Calculated properties

Crystal & Case & Functional & Remark & Result \\
\hline
BCl$_{3}$ on unpassivated, bare Nb(110) & coverage 0.81 per nm², intact & rev-vdW-DF2 & at best metastable, as a reacted form is lower in r2SCAN+rVV10 & shortest Cl(adsorbate)-Nb(surface) bond length 2.57 angstrom \\
adsorbate-free Ta(110) & surface Ta atom (bonded to H and 10 Ta, and to C of the adsorbate; 0.1 Å above the adsorbate-free surface's top heavy atom; one of 4 alike) beside reacted Pt(MeCp)Me3 (split into C8H13Pt (on Ta) and CH3 (on Ta)), coverage 0.81 per nm² & r²SCAN on r²SCAN+rVV10 geometries & other products may be lower & ground-state Bader charge of Ta 0.16 e; atoms-in-molecules (AIM) charge on Ta with the core vacancy present and its charge counted -0.57 e; initial-state ΔBE(Ta 4f7/2) range across like atoms (max − min) 0.09 eV \\
Ru(0001) + 1/4 ML O (hcp hollows, 2×2) & band of the antisymmetric deformation of CH3 bonded to C (mixed with the umbrella of CH3 bonded to C; the lower in wavenumber of 2 such; one mode per cell) at the reacting site after the step ZnEt2 → ZnEt* + Et*, 1.0 nm² cell & r²SCAN+rVV10 & such values missed their lab check in r2SCAN+rVV10; the product may have lower forms & ω$_{harm}$ 1360 cm-1 \\
Si(111), with one OH on each top Si atom & band of the Si-O stretch of OH bonded to Si (one mode per cell), 1.2 nm² cell & r²SCAN+rVV10 & an idealized termination & average bond length for the stretching mode 1.672 angstrom; Cartesian interatomic force constant along the bond 22.8 eV/Å² \\
adsorbate-free Mo(110) & gain peak (mostly the rock of CH3 bonded to C; the higher in wavenumber of 2 such) in the infrared difference spectrum (after less before, reacting groups only, field normal to the surface, 20 cm-1 line width) of the step AlMe2(OiPr) → AlMe(OiPr)* + Me*, 1.1 nm² cell & r²SCAN+rVV10 & such values missed their lab check in r2SCAN+rVV10; the product may have lower forms & ω$_{harm}$ 1186 cm-1 \\
amorphous mixed oxide of indium, gallium and zinc in the atomic proportions 1:2:1 & O atom (bonded to 1 In, 1 Ga and 1 Zn; 2.85 Å from the defect) at interstitial H (charge -1; as H on metal; nearest metals Ga at 1.6 Å, In at 2.1 Å, Zn at 2.9 Å, Zn at 3.4 Å and Zn at 3.4 Å) & r²SCAN & such values missed their lab check; a learned potential made the glass; usually not the lowest form at this charge; includes a lasting rearrangement of the glass & ¹⁷O QCC (C_Q) 5.11 MHz; η$_{Q}$ 0.54 \\
interstitial O in amorphous In-Ga-Zn-O with an In:Ga:Zn atomic ratio of 1:1:2 & at a site where it rests at charge 0 as a peroxide ion, with O bonded to Ga at 1.94 Å, Zn at 1.98 Å, Zn at 2.24 Å, and O bonded to Zn at 2.09 Å, Zn at 2.22 Å & r²SCAN & a learned potential made the glass; not checked against measurements, and a related check on crystals missed; a single hole may be bound too weakly; one site in one model & effective U of the defect 0.11 eV \\
the product complex of the gas-phase ligand exchange Mo((CH3)3CN)2(N(CH3)2)2 + SiH2Cl2 → MoH((CH3)3CN)2(N(CH3)2) + SiHCl2N(CH3)2 & singlet & r²SCAN-D4//ωB97X-D3(BJ) & not checked against measurements & H$_{rel}$ (298 K, separated reactants as zero) -47.0 kJ/mol \\
gaseous ZnCl(O2CH) & name: chloro(formato)zinc & binary-encounter-Bethe (BEB) theory on G0W0 levels//ωB97X-D3(BJ) & not checked against measurements & electron-impact total ionization cross section (TICS) at 100 eV 10.6 Å²; electron-impact total ionization cross section (TICS) at 200 eV 9.27 Å²; electron-impact total ionization cross section (TICS) at 500 eV 6.03 Å²; electron-impact total ionization cross section (TICS) at 1000 eV 3.85 Å² \\
a-In-Ga-O (cation ratio In:Ga = 1:1) & In atom (neighbours O at 2.05, 2.15 and 2.30 Å; nearest metal Ga at 3.18 Å; 3.12 Å from the defect) with the most spin in its sphere at an O vacancy holding one H (charge 0; as H on metal; the missing O was bonded to 3 In and 1 Ga; nearest metals Ga at 2.1 Å, In at 2.5 Å, In at 2.7 Å, In at 3.2 Å and In at 3.2 Å) & LAK on r²SCAN geometries & a learned potential made the glass; this form is never the stable one in HSE06 & s-orbital spin population in the atom's PAW sphere 0.232 electrons; p spin population ρ$_{p}$ inside the atom's PAW sphere 0.109 electrons; d-projected spin population within the atomic PAW sphere -0.009 electrons \\
bimolecular oxidative-addition reaction between Ni(CO)$_{3}$(g) and PH$_{3}$(g) producing NiH(PH$_{2}$)(CO)$_{3}$(g) & - & PW6B95-D3(BJ)//ωB97X-D3(BJ) & the same calculation in ωB97M-V missed its lab check on activation energies; a far lower saddle may exist & enthalpy change at 298 K from the separated reactants to the singlet activated complex of step 2 of 2 113.6 kJ/mol \\
the reaction NH3* → NH2* + H* on Ir(111) precovered with 9.7 O per nm² & 1.03 nm² cell & rev-vdW-DF2 & this method missed its lab check on clean surfaces' barriers; the barrier may be too high, as the path starts above the reactants' lowest state; the layer rearranges into a higher form than its reference, and a lower one may exist; the search may have missed a lower arrangement of the layer & TS energy vs. gas-phase reactant 0.69 eV; transition-state energy relative to that on the clean surface, both referenced to the gas phase 0.67 eV \\